Within PBE0-D3(BJ), the gas-phase reaction NiCl2(PMe3)2 → NiCl2(PMe3) + PMe3 (remark: a ground state's spin is unsure) is found to have a reactant Ni-P distance to the leaving group of 2.211 angstrom, a total Mayer-Wiberg bond order to the leaving ligand of 0.48, a relaxed force constant of the bond that breaks of 137 N/m, a Bader charge of the leaving ligand in the reactant of 0.33 e and a non-ZPE-corrected dissociation energy to fragments in their unrelaxed geometries of 181 kJ/mol.
Within PBE0-D3(BJ), the gas-phase reaction Ni(PMe3)2 → Ni(PMe3) + PMe3 is found to have a reactant Ni-P distance to the leaving group of 2.100 angstrom, a total Mayer-Wiberg bond order to the leaving ligand of 0.58, a relaxed force constant of the bond that breaks of 167 N/m, a Bader charge of the leaving ligand in the reactant of 0.09 e and a non-ZPE-corrected dissociation energy to fragments in their unrelaxed geometries of 186 kJ/mol.